First-principles data

- Zr2W2C3 in R3m, +1% biaxial strain in the (0001) plane, other dimensions held: DFT-PBEsol density of states N(E) averaged over approximately EF ± 0.2 eV 0.456 states/eV per atom, elastic strain energy 4.648 meV atom⁻¹, average in-plane stress (tensile positive) 5.795 GPa
- Zr2CS MAX phase in P63/mmc, +2.4% biaxial strain in the (11-20) plane: DFT (LDA) density of states N(E) averaged over approximately EF ± 0.2 eV 0.204 states/eV per atom
- trigonal MoNbN2 in P-3m1, +2% biaxial strain in the (10-10) plane: DFT-PBEsol density of states N(E) averaged over approximately EF ± 0.2 eV 0.401 states/eV per atom, mean Fermi speed 5.853 10⁵ m/s, elastic strain energy 17.65 meV atom⁻¹, average in-plane stress (tensile positive) 14.01 GPa
- cubic PdLiMg2 in Fm-3m: WC density of states N(E) averaged over approximately EF ± 0.2 eV 0.400 states/eV per atom, mean Fermi speed 8.320 10⁵ m/s
- orthorhombic Pd2Pt2Fe3Mn in Pmmm, -1.2% uniaxial strain along [100]: DFT-PBEsol density of states N(E) averaged over approximately EF ± 0.2 eV 1.101 states/eV per atom, spin polarization P close to the Fermi level -39.23 %, highest spin magnetic moment among all atomic sites 3.118 μ_B
- fcc Pd: DFT-PBEsol density of states N(E) averaged over approximately EF ± 0.2 eV 2.136 states/eV per atom, mean Fermi speed 2.930 10⁵ m/s, shear modulus (VRH average) 52.75 GPa, polycrystalline Young's modulus (Hill) 145.9 GPa, elastic constant C44 77.40 GPa, polycrystalline transverse sound velocity 2.087 km s⁻¹; vs expt.: shear modulus = 43 GPa (polycrystal, coarse-grained, fully dense), Young's modulus = 124 GPa (fcc), C44 = 71.7 GPa (single crystal, 300 K, adiabatic), transverse speed of sound = 1.958 km/s (298 K, quasi-isotropic)
- cubic BiIn3 in Fm-3m, on the lattice of Li3Bi: PBE+D3(BJ) (remark: doubtful) density of states N(E) averaged over approximately EF ± 0.2 eV 0.481 states/eV per atom, mean Fermi speed 11.46 10⁵ m/s
- beta-brass (CuZn) in Pm-3m: DFT-r2SCAN density of states N(E) averaged over approximately EF ± 0.2 eV 0.242 states/eV per atom, mean Fermi speed 13.27 10⁵ m/s
- rhombohedral AgNi in R-3m: DFT-PBE (remark: doubtful) density of states N(E) averaged over approximately EF ± 0.2 eV 1.119 states/eV per atom
- SnNbS4, freestanding sheet: DFT-PBEsol density of states N(E) averaged over approximately EF ± 0.2 eV 0.518 states/eV per atom
- hexagonal TiO in P63/mmc: LDA (VWN) density of states N(E) averaged over approximately EF ± 0.2 eV 0.197 states/eV per atom, mean Fermi speed 2.101 10⁵ m/s
- rhombohedral Zn2AuCuGe2 in R3m, -3% uniaxial strain along [0001]: WC density of states N(E) averaged over approximately EF ± 0.2 eV 0.302 states/eV per atom